Calculated properties

Within r2SCAN with semicore states, an O atom (bonded to 1 In and 3 Zn at 1.95 to 2.15 Å) in amorphous ternary oxide containing indium and zinc in a mole ratio of 1 to 2 (defect-free quenched configuration #6) (remark: such values missed their lab check; a learned potential made the glass) is found to have a nuclear quadrupole coupling constant C_Q of ¹⁷O of -2.34 MHz.

Within LAK on r2SCAN geometries, an O atom (neighbours In at 2.08 Å (which has 6 O), In at 2.11 Å (6 O), In at 2.13 Å (5 O); 2.84 Å from the defect) at an O vacancy holding one H (charge -1; as H on metal; the missing O was bonded to 2 In and 1 Ga; nearest metals In at 1.9 Å, In at 2.0 Å, Ga at 2.8 Å, In at 3.4 Å and In at 3.4 Å) in amorphous ternary oxide containing indium and gallium in a mole ratio of 2 to 1 (remark: such values missed their lab check; a learned potential made the glass; it may ionize in a larger cell; metals trap two of the electrons, and in HSE06 such forms are almost never as stable as charge +1; includes a lasting rearrangement of the glass) is found to have a nuclear quadrupole coupling constant C_Q of ¹⁷O of 4.63 MHz and a η (EFG) of 0.34.

An O atom (bonded to 2 Ga and 1 Zn; 2.55 Å from the defect) at interstitial H (charge +1; as a hydroxyl; nearest metals Ga at 2.4 Å, Zn at 2.7 Å, Ga at 2.8 Å, Zn at 2.8 Å and Ga at 3.4 Å) in amorphous ternary oxide containing gallium and zinc in a mole ratio of 1 to 1 was studied in LAK on r2SCAN geometries (remark: such values missed their lab check; a learned potential made the glass), where its nuclear quadrupole coupling constant C_Q of ¹⁷O equals 4.24 MHz.

Within r2SCAN with semicore states, an O atom (bonded to 3 In and 1 Zn at 2.13 to 2.23 Å) in amorphous In-Ga-Zn-O (In:Ga:Zn = 4:1:1) (defect-free quenched configuration #5) (remark: such values missed their lab check; a learned potential made the glass) is found to have a nuclear quadrupole coupling constant C_Q of ¹⁷O of -2.39 MHz.